{"compound": "Al2 Y8 Zn1", "space_group": "C2/m, monoclinic", "system": "(100) face, 8.8 Å film", "method": "r2SCAN+SOC", "remark": "doubtful: it includes the strain energy of another functional's geometry", "surface formation energy [J m-2]": 1.3}
{"compound": "ordered Mg0.5Hg0.25Zn0.25Se", "space_group": "I-42m, tetragonal", "system": "(100) face, 8.9 Å film", "method": "N12", "remark": "doubtful: it includes the strain energy of another functional's geometry", "surface formation energy [J m-2]": 0.6}
{"compound": "Cs2 Mn1 Sn1 Te4", "space_group": "Fddd, orthorhombic", "system": "(001) face, 12.7 Å film", "method": "SevenNet-0 (machine-learned potential)", "surface formation energy [J m-2]": 0.1}
{"compound": "SrRuPF", "space_group": "P4/nmm", "system": "(100) surface, 4.0 Å film", "method": "r2SCAN", "surface formation energy [J m-2]": 1.2}
{"compound": "Cs2 F5 Mo1 O1", "space_group": "I4mm, tetragonal", "system": "(100) face, 12.9 Å film", "method": "r2SCAN", "surface formation energy [J m-2]": 0.1}
{"compound": "Al1 O6 Ta1 Ti1", "space_group": "P42nm, tetragonal", "system": "(100) face, 6.9 Å film", "method": "SevenNet-0 (machine-learned potential)", "surface formation energy [J m-2]": 0.9}
{"compound": "Pt", "space_group": "Fm-3m", "system": "(311) surface, 3.5 Å film", "method": "PBEsol", "surface formation energy [J m-2]": 2.2, "observed": "Pt (Fm-3m): mean surface energy = 2.28 J/m² (polycrystal)"}
{"compound": "Ca1 Ge2 Rh2", "space_group": "I4/mmm, tetragonal", "system": "(100) face, 4.1 Å film", "method": "HSE06", "remark": "doubtful: it includes the strain energy of another functional's geometry", "surface formation energy [J m-2]": 1.5}
{"compound": "Co1 Mn1 Ni2", "space_group": "I4/mmm, tetragonal", "system": "(100) face, 3.5 Å film", "method": "PET-OMat-S (machine-learned potential)", "surface formation energy [J m-2]": 2.2}
{"compound": "PbO2", "space_group": "Pnnm", "system": "(001) surface, 8.5 Å film", "method": "HSEsol+SOC", "remark": "doubtful: it includes the strain energy of another functional's geometry", "surface formation energy [J m-2]": 1.4}
{"compound": "ordered Ta0.5Nb0.5Mo", "space_group": "Cmm2, orthorhombic", "system": "(010) face, 6.9 Å film", "method": "HSE12", "remark": "doubtful: it includes the strain energy of another functional's geometry", "surface formation energy [J m-2]": 3.0}
{"compound": "Cu2 Sc1 Y1", "space_group": "P4/mmm, tetragonal", "system": "(110) face, 9.4 Å film", "method": "PET-OMat-S (machine-learned potential)", "surface formation energy [J m-2]": 0.9}
{"compound": "Mg2HfO4", "space_group": "C2/m", "system": "(110) surface, 12.6 Å film", "method": "LAK", "remark": "doubtful: it includes the strain energy of another functional's geometry", "surface formation energy [J m-2]": 1.6}
{"compound": "BaPd2Al5", "space_group": "Immm", "system": "(010) surface, 11.0 Å film", "method": "r2SCAN", "surface formation energy [J m-2]": 1.2}
{"compound": "Pd1 Si1 Sr1", "space_group": "P213, cubic", "system": "(001) face, 6.5 Å film", "method": "vdW-DF", "remark": "doubtful: it includes the strain energy of another functional's geometry", "surface formation energy [J m-2]": 1.0}
{"compound": "Ir2 Si2 U1", "space_group": "P4/nmm, tetragonal", "system": "(100) face, 8.1 Å film", "method": "HSE06", "remark": "not the ground state; doubtful: it includes the strain energy of another functional's geometry", "surface formation energy [J m-2]": 2.0}
{"compound": "C1 V3", "space_group": "Pmmn, orthorhombic", "system": "(100) face, 6.2 Å film", "method": "r2SCAN", "remark": "doubtful: the run may have ended in a false, metastable or unconverged electronic or spin state", "surface formation energy [J m-2]": 2.7}
{"compound": "Ag1 Al4 Ge2 La1", "space_group": "R-3m, rhombohedral", "system": "(10-10) face, 4.9 Å film", "method": "r2SCAN", "remark": "doubtful: it includes the strain energy of another functional's geometry", "surface formation energy [J m-2]": 1.1}
{"compound": "Fr4 Hf1 Te4", "space_group": "I-42m, tetragonal", "system": "(110) face, 10.9 Å film", "method": "r2SCAN", "surface formation energy [J m-2]": 0.2}
{"compound": "Mo2 Zn1", "space_group": "P-3m1, trigonal", "system": "(10-10) face, 7.7 Å film", "method": "LDA", "remark": "doubtful: it includes the strain energy of another functional's geometry", "surface formation energy [J m-2]": 3.3}
{"compound": "Bi1 Br1 Mg1 S2", "space_group": "C2/m, monoclinic", "system": "(100) face, 18.9 Å film", "method": "rMS-RPBEl", "remark": "doubtful: it includes the strain energy of another functional's geometry", "surface formation energy [J m-2]": 0.2}
{"compound": "Mo1 Nb11", "space_group": "Cmmm, orthorhombic", "system": "(010) face, 20.8 Å film", "method": "PET-OMAD-S (machine-learned potential)", "surface formation energy [J m-2]": 2.1}
{"compound": "YSc2Pd4In", "space_group": "R-3m", "system": "(10-10) surface, 5.4 Å film", "method": "HSE06", "remark": "doubtful: it includes the strain energy of another functional's geometry", "surface formation energy [J m-2]": 1.3}
{"compound": "ordered InAs0.2Sb0.8", "space_group": "Imm2, orthorhombic", "system": "(100) face, 9.1 Å film", "method": "PET-OMat-S+D3(BJ) (machine-learned potential)", "surface formation energy [J m-2]": 0.5}
{"compound": "Ag7 Al3", "space_group": "Pmm2, orthorhombic", "system": "(110) face, 4.7 Å film", "method": "PET-MAD-S 1.6 (machine-learned potential)", "surface formation energy [J m-2]": 0.8}
{"compound": "B2 BeCu", "system": "(110) face, 20.7 Å film", "method": "r2SCAN+D4", "remark": "doubtful: it includes the strain energy of another functional's geometry", "surface formation energy [J m-2]": 2.2}
{"compound": "InNiO3", "space_group": "Pnma", "system": "(001) surface, 7.6 Å film", "method": "PBEsol", "remark": "doubtful", "surface formation energy [J m-2]": 1.3}
{"compound": "Al4 Co2 Nb1 Ru3", "space_group": "P4mm, tetragonal", "system": "(110) face, 8.5 Å film", "method": "PBEsol", "surface formation energy [J m-2]": 2.3}
{"compound": "Cu1 Rh4 Zr5", "space_group": "P4/mmm, tetragonal", "system": "(110) face, 7.0 Å film", "method": "AM05", "remark": "doubtful: it includes the strain energy of another functional's geometry", "surface formation energy [J m-2]": 1.8}
{"compound": "Cu4 Y1 Zn2", "space_group": "I4/mmm, tetragonal", "system": "(100) face, 15.9 Å film", "method": "vdW-DF-cx", "remark": "doubtful: it includes the strain energy of another functional's geometry", "surface formation energy [J m-2]": 2.0}
{"compound": "Ba2 O8 Zr3", "space_group": "C2/m, monoclinic", "system": "(110) face, 11.5 Å film", "method": "rigid-ion Morse (force field)", "surface formation energy [J m-2]": 1.3}
{"compound": "Pd2AgCuIn", "space_group": "R3m", "system": "(11-20) surface, 8.7 Å film", "method": "PBEsol", "remark": "doubtful: the cells may differ in a second way, such as a distortion that only some of them made, so their differences needn't come from the stated change", "surface formation energy [J m-2]": 0.8}